[GGA-PBEsol] Al3PAs2 (space group I-4m2), neutral H interstitial, 30-atom cell, from the pure elements: formation energy = 1.8 eV
[LDA] sodium hexafluoroscandate (001) (space group P2₁/c, No. 14), 8.1 Å thin film: electron affinity = 1.2 eV
[r²SCAN] Ag₅Mg₅SrBa (space group Pmmm, No. 47): formation energy = -0.2 eV per atom
[HISS] AlSc₂Y₃N₆ (space group C2/m, No. 12): calculated smallest direct gap = 2.725 eV, hole mass (harmonic mean over directions) = 0.408 m_e